First-principles data

amorphous SiO<sub>2</sub> with 4.1 OH per 100 Å² of surface, reaction O-H* + Ni(dmap)2 → O-Ni(dmap)* + Hdmap (Ni(dmap)2 = bis(1-dimethylamino-2-propoxo)nickel), 1.45 nm² cell by ωB97M-V//r2SCAN+rVV10 (remark: r2SCAN+rVV10 missed its lab check on barriers; a spin crossing wasn't calculated; a structure isn't fully relaxed; an unconfirmed saddle; its electronic state is in doubt; one patch of a glass that a learned potential made; the path was followed in a higher electronic state; the slab has a lower form) => activation barrier from the adsorbed state 0.33 eV, apparent activation energy relative to the separated reactants -1.63 eV